Within r2SCAN, monoclinic MgGeIn2Sb2O8 (space group Cm) is found to have a computed minimum direct band gap of 2.255 eV. Within SCAN0, In3GaAl2As6 (space group C222) is found to have a computed minimum direct band gap of 1.866 eV. monoclinic C3H9Br2IS (space group C2/c) (at 4 GPa) was studied in HSE06, where its computed minimum direct band gap equals 3.396 eV. Within GW (G0W0@r2SCAN), cubic Rb2InBiCl6 (space group Fm-3m) is found to have a computed minimum direct band gap of 2.424 eV and a median energy of optical excitations of 6.384 eV. Within PBE0, Al2Se3 (space group Pna21) is found to have a computed minimum direct band gap of 2.540 eV. Experimentally, Al2Se3 (defect wurtzite, P63mc) has a band gap of 3.1 eV (300 K). orthorhombic LaYAl2O6 (space group Imm2) (-1.6% uniaxial strain parallel to [100]) was studied in r2SCAN, where its computed minimum direct band gap equals 4.676 eV. Within r2SCANh, Ba2PH (space group P4/nmm) is found to have a computed minimum direct band gap of 1.453 eV. Within HSE06, In2Al2PSb3 (space group P-4m2) is found to have a computed minimum direct band gap of 1.073 eV. Ca3Sc3Si2TaO14 (space group P321) was studied in HSE06, where its computed minimum direct band gap equals 6.309 eV. Within DD-r2SCANH, monoclinic Ba2PbTeO6 (space group C2/m) is found to have a computed minimum direct band gap of 4.825 eV. Within GW (G0W0@r2SCAN), rhombohedral COS (space group R3m) (at 0.5 GPa) is found to have a computed minimum direct band gap of 8.829 eV. Within HSE06, cubic Hf3N4 (space group I-43d) is found to have a computed minimum direct band gap of 1.953 eV. Experiment gives Hf3N4 (I-43d) a band gap of 1.8 eV (cubic (c-Hf3N4)).